Crystal & Space group & System & Functional & Remark & Result \\
\hline
NbTe2 & P6_3/mmc & biaxially strained by +2% in the (0001) plane & HSE06+D3(BJ) & - & density of states within about 0.4 eV of the Fermi level 0.561 states/eV per atom \\
TaWS2Te2 & P3m1 & biaxially strained by -3.6% in the (0001) plane & r2SCAN+D3(BJ) & doubtful: the average over energy may be far from the value at the Fermi level itself, and can even change the other way & density of states within about 0.4 eV of the Fermi level 0.491 states/eV per atom \\
FeIn2SnO6 & R-3 & magnetic ordering: ferromagnetic & PBEsol+U & - & density of states within about 0.4 eV of the Fermi level 0.259 states/eV per atom; spin polarisation near the Fermi level -85.73 %; largest spin moment on one atom 3.990 μB \\
WMoC & Pca2_1 & under uniaxial strain of +0.8% in the [001] direction & PBEsol & - & density of states within about 0.4 eV of the Fermi level 0.517 states/eV per atom; energy relative to the unstrained cell 0.868 meV/atom; uniaxial stress, positive in tension 3.261 GPa \\
PtPd2Cu9 & P4/mmm & - & PBEsol & - & density of states within about 0.4 eV of the Fermi level 0.432 states/eV per atom \\
Y3Pt4As4 & Immm & - & optB88-vdW & - & density of states within about 0.4 eV of the Fermi level 0.376 states/eV per atom \\
Ag4InGa & Cmcm & -1.5% biaxial strain in the (100) plane, other dimensions held & HSE06 & - & density of states within about 0.4 eV of the Fermi level 0.190 states/eV per atom; energy relative to the unstrained cell 5.205 meV/atom; mean in-plane stress, positive in tension -3.125 GPa \\
Fe2InSi & P4/mmm & without spin polarization & HSE06 & - & density of states within about 0.4 eV of the Fermi level 0.329 states/eV per atom \\